Compound  Symmetry  Case  Theory  Remark  Result
Ba3Ni2O6  I4/mmm, tetragonal  (101) facet, t_film = 3.8 Å  HSE06  -  largest atomic spin magnetic moment 0.975 μ_B
Cr2FeGaN  P4/mmm, tetragonal  neutral Fe antisite on the Ga site, cell size N_atoms = 30  r2SCAN  doubtful  largest atomic spin magnetic moment 3.069 μ_B
CrAlF6  P-31c, trigonal  -  GAM  -  largest atomic spin magnetic moment 2.926 μ_B
NiTe2V2O10  P-1, triclinic  -  MS1  -  largest atomic spin magnetic moment 1.627 μ_B
beta-chromium arsenate  -  -  OFR2  -  largest atomic spin magnetic moment 2.807 μ_B
vanadium(III) chloride  P-31m, trigonal  -  r2SCAN  -  largest atomic spin magnetic moment 1.816 μ_B
KMoPO5Cl  P4/nmm  Si substituting for P, 1 in 4  PBEsol  doubtful: the result may have an error that comes from the set-up or the analysis  largest atomic spin magnetic moment 0.354 μ_B
gadolinium niobate  C2/c, monoclinic  Ir substitutional on Nb, substituted fraction x = 1/4  PBEsol  -  largest atomic spin magnetic moment 6.883 μ_B
NpSeO5  P2_1/m, monoclinic  -  TM  -  largest atomic spin magnetic moment 1.110 μ_B
HfVO4  P2_1/c, monoclinic  (001) facet, t_film = 4.9 Å  vdW-DF  -  largest atomic spin magnetic moment 0.926 μ_B
Mg3MnO4  I4/mmm, tetragonal  (100) facet, t_film = 6.4 Å  HSE06  not the ground state  largest atomic spin magnetic moment 4.372 μ_B
SrHI  -  S substituting for I in a sheet, 1 in 8  PBEsol  doubtful: two programs disagree under PBEsol  largest atomic spin magnetic moment 0.501 μ_B
CoB2O4  C2/c  -  PBEsol+SOC  not the ground state  largest atomic spin magnetic moment 2.600 μ_B; maximum absolute local orbital moment 0.141 μ_B
TaFe4Al3  P4/mmm, tetragonal  neutral Ta antisite on the Al site (next to 5 Al, 8 Fe and 1 Ta), cell size N_atoms = 32  r²SCAN+rVV10  doubtful  largest atomic spin magnetic moment 2.073 μ_B
zinc metagermanate ilmenite  -  Cr substitutional on Zn, substituted fraction x = 1/8  WC  -  largest atomic spin magnetic moment 3.471 μ_B
Cs2NaMnH6  P-3m1, trigonal  -  PBEsol  -  largest atomic spin magnetic moment 1.691 μ_B
LaCrF6  Fm-3m  (001) surface, 4.2 Å film  HSE12s  -  largest atomic spin magnetic moment 2.530 μ_B
EuCd2Sb2  P-3m1, trigonal  -  HSE06  -  largest atomic spin magnetic moment 6.984 μ_B
chromium pentafluoride  Pbcm, orthorhombic  -  TASK  -  largest atomic spin magnetic moment 1.140 μ_B
Ag3MnF7  -  (010) film, about 11 Å thick (on the ordered crystal's own axes), with Cu for the outermost Ag  vdW-DF2  -  largest atomic spin magnetic moment 3.032 μ_B
Eu2PBr  R-3m  (10-10) surface, 6.1 Å film  HSEsol  -  largest atomic spin magnetic moment 6.936 μ_B
La2FeAlO6  I4/m  (100) surface, 8.1 Å film  SOGGA  not the ground state  largest atomic spin magnetic moment 3.950 μ_B
clinopyroxene cobalt metagermanate  -  (001) facet, t_film = 9.9 Å  PBEsol  -  largest atomic spin magnetic moment 2.515 μ_B
CrCdO6I  P312  (11-20) surface, 5.1 Å film  r²SCAN+rVV10  not the ground state  largest atomic spin magnetic moment 0.835 μ_B